HSE06 predicts that Cd2Hg2ZnSe3S2 in Cm, No. 8 has a V/N of 26.5 Å^3/atom.
PBEsol predicts that AlGaN2 in P3m1 has a V/N of 10.9 Å^3/atom.
LDA gives TiNbC2 in P4/mmm, No. 123 a V/N of 10.4 Å^3/atom.
SCAN+rVV10 predicts that ScPt6Cd in P4/mmm has a V/N of 15.3 Å^3/atom.
HSE06 predicts that La3Au3Bi4 in I-43d (at 2 GPa) has a V/N of 27.0 Å^3/atom.
r2SCAN gives Ti2Fe in I4/mmm, No. 139 (+1.5% biaxial strain parallel to (110)) a V/N of 14.3 Å^3/atom.
r2SCAN+rVV10 predicts that Hf2TaNbS8 in P3m1, No. 156 has a V/N of 20.9 Å^3/atom.
PET-OMat-S (machine-learned potential) predicts that Mn7Pd9 in I4/mmm, No. 139 (12 GPa) (remark: not the ground state) has a V/N of 13.9 Å^3/atom.
r2SCAN predicts that Ca3Ga4Si2 in C2/m, No. 12 (-1% strain applied along the [100] axis) has a V/N of 21.8 Å^3/atom.
PET-OMAD-S (machine-learned potential) predicts that Y4GeBiSe2 in Imma, No. 74 (Imma ordered phase, 46% dissimilar pairs) has a V/N of 25.3 Å^3/atom.
MACE-MPA-0 (machine-learned potential) gives LuSc3O6 in R-3, No. 148 a V/N of 13.2 Å^3/atom.
PBEsol gives WMnFeGa in F-43m a V/N of 12.2 Å^3/atom.
PET-OMAD-S (machine-learned potential) predicts that chalcopyrite MgSiN2 (+1.2% biaxial strain parallel to (001)) has a V/N of 10.7 Å^3/atom.
PBEsol gives Mg2GdAg in I4/mmm (at 4.5 GPa) a V/N of 19.8 Å^3/atom.
HSE06 predicts that Zn5In2S8 in I-4m2, No. 119 (-1.6% strain applied along the [110] axis) has a V/N of 21.8 Å^3/atom.
rev-vdW-DF2 gives Bi6S2Te7 in C2/m, No. 12 a V/N of 33.1 Å^3/atom.
HSE12s gives Sc4FeSeS2 in P2/m a V/N of 18.7 Å^3/atom.
r2SCAN+D3(BJ) predicts that C12H16CdN2S8 in C2/m, No. 12 (-0.8% biaxial strain parallel to (010)) has a V/N of 13.5 Å^3/atom.
PBEsol predicts that Ba2Au3P3 in Immm has a V/N of 22.0 Å^3/atom.
PET-OMat-S (machine-learned potential) gives Ba6AlSbP in P-6 a V/N of 41.4 Å^3/atom.
PET-OMat-S (machine-learned potential) predicts that Sn4CGe3 in P3m1, No. 156 has a V/N of 26.4 Å^3/atom.
PBEsol predicts that NdIrSb in I41md, No. 109 has a V/N of 23.4 Å^3/atom.
PBEsol gives CaMg5Ga2 in Immm, No. 71 a V/N of 22.6 Å^3/atom.
LDA predicts that VSn3Se8 in P-3m1 has a V/N of 23.4 Å^3/atom.